DFT results

According to HSEsol+SOC, a (0001) slab of Bi$_{3}$Au$_{3}$Ba (P6$_{3}$/m, #176) (slab thickness = 7.2 Å) (remark: doubtful: this k-mesh is coarse for a metal) has an ionisation energy of 3.81 eV.

According to r2SCAN, Y2Pt2Ga2Sn (P1) has a N(E) within ~0.4 eV of E$_{F}$ of 0.454 states/eV per atom and an excess enthalpy over a mechanical mixture of C2/m Y$_{2}$Pt$_{2}$Ga$_{3}$ and C2/m Y$_{2}$Pt$_{2}$Sn$_{3}$ of -0.908 meV atom⁻¹.